formula	symmetry	theory	mean atomic volume [Å^3/atom]
Sc3PSe2	C2/c	r²SCAN	19.9